LaCoAs (I41md); PBEsol; lowest Γ-point phonon frequency excluding acoustic modes (imaginary reported as negative): 65.20 cm^-1
V4WCr (P4/mmm); SevenNet-l3i5 (machine-learned potential); lowest Γ-point phonon frequency excluding acoustic modes (imaginary reported as negative): 71.73 cm^-1
tetragonal Nb$_2$Pb (I4/mmm); HSE06; lowest Γ-point phonon frequency excluding acoustic modes (imaginary reported as negative): 139.4 cm^-1
tetragonal MnFeZn$_4$ (P4/mmm); HSE06 (remark: doubtful); lowest Γ-point phonon frequency excluding acoustic modes (imaginary reported as negative): 78.85 cm^-1
triclinic TeOF$_2$ (P1); PET-OMat-S+D3(BJ) (machine-learned potential); lowest Γ-point phonon frequency excluding acoustic modes (imaginary reported as negative): 116.8 cm^-1
tetragonal Mg$_3$BN$_3$ (P4/mmm); r2SCAN; lowest Γ-point phonon frequency excluding acoustic modes (imaginary reported as negative): 152.2 cm^-1; Tr(κ$_L$)/3 at 300 K: 17.05 W/(m K); lattice thermal conductivity κ$_⊥$ (normal to c) at 300 K: 18.75 W/(m K); direction-averaged lattice contribution to the thermal conductivity at 300 K with every element isotopically pure: 17.58 W/(m K)
tetragonal GeS$_2$ (I-42d); r2SCAN; lowest Γ-point phonon frequency excluding acoustic modes (imaginary reported as negative): 101.9 cm^-1
SrCa2AuN (P4/mmm); PBEsol; lowest Γ-point phonon frequency excluding acoustic modes (imaginary reported as negative): 28.55 cm^-1
tetragonal Ta$_2$NbAu (P4/mmm); r2SCAN; lowest Γ-point phonon frequency excluding acoustic modes (imaginary reported as negative): 102.6 cm^-1
orthorhombic ordered AlAs$_{0.5}$Sb$_{0.5}$ (Pmn2$_1$); r2SCAN; lowest Γ-point phonon frequency excluding acoustic modes (imaginary reported as negative): 66.92 cm^-1; Tr(κ$_L$)/3 at 300 K: 40.92 W/(m K); direction-averaged lattice contribution to the thermal conductivity at 300 K with every element isotopically pure: 41.89 W/(m K)
SrPb3S4 (R-3m), -1% uniaxial strain along [1-100]; PBEsol; lowest Γ-point phonon frequency excluding acoustic modes (imaginary reported as negative): 37.35 cm^-1
CdZnSeTe (P3m1), -4.5% biaxial strain in the (0001) plane; Stillinger-Weber (force field); lowest Γ-point phonon frequency excluding acoustic modes (imaginary reported as negative): 40.41 cm^-1
tetragonal Ag$_2$CdGeS$_4$ (I-4), +0.75% (001) biaxial strain; MACE-MPA-0 (machine-learned potential); lowest Γ-point phonon frequency excluding acoustic modes (imaginary reported as negative): 33.11 cm^-1
monoclinic TiTa$_2$Nb$_2$ (C2/m); HSE06; lowest Γ-point phonon frequency excluding acoustic modes (imaginary reported as negative): 57.62 cm^-1
rock-salt TiC, uniaxially strained by -1.5% along [001]; PBEsol; lowest Γ-point phonon frequency excluding acoustic modes (imaginary reported as negative): 534.4 cm^-1; phonon-limited basal-plane resistivity at 300 K: 12.10 μΩ-cm; phonon-induced electrical resistivity in the c direction at 300 K: 11.52 μΩ-cm; electron-phonon coupling constant λ: 0.193; electron mean free path λ (300 K): 22.57 nm [expt.: unstrained TiC (Fm-3m): resistivity = 60 μΩ cm (298 K), resistivity = 68.2 μΩ cm]
orthorhombic GdScO$_3$ (Pnma), uniaxially strained by +3% along [100]; PBEsol; lowest Γ-point phonon frequency excluding acoustic modes (imaginary reported as negative): 78.24 cm^-1